transition-state theory on r²SCAN+rVV10 (no better than guessing on published processes) gives the initial uptake of bis(2,4-dimethylpentadienyl)ruthenium after the inhibitor acetic acid (100 Pa; a layer with a one-molecule gap in each cell wherever it stays, which leaves SiOCH with none) on bare Ru(0001) versus methylated amorphous SiO2 (a model of SiOCH), with 2.8 Si-CH3 and 1.4 OH per nm² (p_precursor = 10 Pa) (remark: this method missed its lab check on sticking probabilities; first steps on ideal surfaces, not a film's selectivity; one patch of a glass that a learned potential made; the slab may have a lower form; this approach missed its lab check on selectivity; uptake on Ru(0001) is rough; uptake on SiOCH may be too low) a decadic logarithm of the uptake rate ratio r(Ru(0001))/r(SiOCH) at 150 °C of -10.8, a decadic logarithm of the uptake rate ratio r(Ru(0001))/r(SiOCH) at 250 °C of -9.2 and a decadic logarithm of the uptake rate ratio r(Ru(0001))/r(SiOCH) at 350 °C of -8.1.